DFT results

| compound | symmetry | system | functional | change in total relaxation volume on association of the two defects [Å3] | maximum host-atom displacement [Å] | Ru Bader charge [e] | d_min(Ru-Cu) [Å] | distance of the ruthenium atom from its nominal lattice position [Å] | S Bader charge [e] |
|---|---|---|---|---|---|---|---|---|---|
| Cu | Fm-3m, #225 | Ru-S pair (Ru on Cu's site and S on Cu's site), 108-site supercell, pair separation 2.30 Å, lattice-site separation 2.53 Å, 4 common host neighbors | r²SCAN | -0.2 | 0.12 | -0.15 | 2.56 | 0.06 | -0.69 |